1. Sr₄MgFe₂O₆S₂ [P4̄m2, tetragonal]: HSE calculated bandgap energy 3.67 eV
2. RbOsIrP₂ [I4̄m2, tetragonal]: HSE calculated bandgap energy 0.00 eV
3. ZnGa [Cmcm, orthorhombic]: r²SCAN calculated bandgap energy 0.00 eV
4. TlAsCl4 [P21/c]: r2SCAN+rVV10 calculated bandgap energy 3.27 eV
5. NH₄MnCl₃ [P2₁/c, monoclinic]: HSE calculated bandgap energy 5.34 eV
6. LaRh6Ge3Sb [P-6m2]: r²SCAN calculated bandgap energy 0.00 eV
7. CaSn₃S₄ [Cmmm, orthorhombic]: HSE calculated bandgap energy 0.00 eV
8. TmPdAs [Pnma, orthorhombic]: r²SCAN (remark: 4f levels left out) calculated bandgap energy 0.00 eV
9. C₁₆H₂₁ClNRu [P1̄, triclinic]: r2SCAN+rVV10 calculated bandgap energy 1.12 eV
10. LaMg₂MnH₈ [P3̄m1, trigonal]: HSE calculated bandgap energy 2.07 eV
11. CsLa₃CBr₆ [C2/m, monoclinic]: HSE calculated bandgap energy 0.87 eV
12. Sr₂SbCl [I4₁/amd, tetragonal]: r2SCAN+rVV10 calculated bandgap energy 1.05 eV
13. C₁₄H₁₇BrN₂ [P2₁, monoclinic]: r2SCAN+rVV10 calculated bandgap energy 3.92 eV
14. HfRh₅P [P4/mmm, tetragonal]: r²SCAN calculated bandgap energy 0.00 eV
15. Na2MnNpCl8 [P2/m]: HSE calculated bandgap energy 2.40 eV
16. Ag₂GaCrO₄ [P3̄m1, trigonal]: HSE calculated bandgap energy 2.43 eV
17. SrPtSn [P6̄2m, hexagonal]: HSE calculated bandgap energy 0.00 eV
18. KAg2ScCl6 [R3]: HSE calculated bandgap energy 4.10 eV
19. Hf3ZrBN3 [Pm-3m]: HSE calculated bandgap energy 0.00 eV
20. CaMnAs₂O₇ [P2₁/c, monoclinic]: r2SCAN+U calculated bandgap energy 2.55 eV
21. RbK₃(TeO₃)₂ [P3̄, trigonal]: r²SCAN calculated bandgap energy 3.89 eV
22. Sc2PdGe2 [C2/m]: HSE calculated bandgap energy 0.00 eV
23. VMn₃P₄ [Pm, monoclinic]: HSE calculated bandgap energy 0.00 eV
24. Cs₂Pb₂TeS₂ [C2/m, monoclinic]: HSE calculated bandgap energy 1.54 eV